First-principles data

cubic spinel zinc gallate, +1.5% [110] uniaxial strain
functional: PBEsol
lowest zone-center optical phonon frequency (negative if imaginary): 123.8 cm-1

CaOBr (space group C2/m)
functional: r2SCAN
lowest zone-center optical phonon frequency (negative if imaginary): 62.19 cm-1
lattice thermal conductivity (κxx + κyy + κzz)/3 at 300 K: 2.850 W/(m·K)
lattice thermal conductivity (κxx + κyy + κzz)/3 at 300 K with one isotope per element: 2.863 W/(m·K)

AuIn₂Sc₃ (space group #123)
functional: PET-OMat-S (machine-learned potential)
lowest zone-center optical phonon frequency (negative if imaginary): 57.49 cm-1

Hf₂N₅Nb₂V (space group #156)
functional: PET-OMAD-S (machine-learned potential)
lowest zone-center optical phonon frequency (negative if imaginary): 74.85 cm-1

Tl4PI (space group R-3m), on the lattice of Cs4PI
functional: HSE06
lowest zone-center optical phonon frequency (negative if imaginary): -90.33 cm-1

MoRu₂Ta₄W (space group #38)
functional: PET-OMAD-S (machine-learned potential)
lowest zone-center optical phonon frequency (negative if imaginary): 105.4 cm-1

Be2Zn3S4Se (space group I-4m2)
functional: PBE0
lowest zone-center optical phonon frequency (negative if imaginary): 73.74 cm-1

NbTaSi2C4 (space group P3m1)
functional: PBEsol
lowest zone-center optical phonon frequency (negative if imaginary): 74.89 cm-1

CuSnY (space group #186)
functional: PET-OMAD-S (machine-learned potential)
lowest zone-center optical phonon frequency (negative if imaginary): 102.0 cm-1

CdTe₃Zn₂ (space group #20)
functional: r2SCAN
lowest zone-center optical phonon frequency (negative if imaginary): 39.62 cm-1
lattice thermal conductivity (κxx + κyy + κzz)/3 at 300 K: 6.290 W/(m·K)
lattice thermal conductivity (κxx + κyy + κzz)/3 at 300 K with one isotope per element: 6.427 W/(m·K)

GeO₆PbSc₂ (space group #146)
functional: PBEsol
lowest zone-center optical phonon frequency (negative if imaginary): 72.14 cm-1

AsGaIn₂N₂ (space group #156)
functional: PET-OMat-S (machine-learned potential)
lowest zone-center optical phonon frequency (negative if imaginary): 55.43 cm-1

Ba₂KOSb (space group #123)
functional: MACE-MPA-0 (machine-learned potential)
lowest zone-center optical phonon frequency (negative if imaginary): -35.08 cm-1

AuMg2AlTe4 (space group I-42m), at 1.5 GPa
functional: PBEsol
lowest zone-center optical phonon frequency (negative if imaginary): 21.59 cm-1

Ir₃Zn (space group #123)
functional: SevenNet-l3i5 (machine-learned potential)
lowest zone-center optical phonon frequency (negative if imaginary): 85.99 cm-1

PtPdGeSi (space group Pmn21)
functional: MACE-MPA-0 (machine-learned potential)
lowest zone-center optical phonon frequency (negative if imaginary): 52.86 cm-1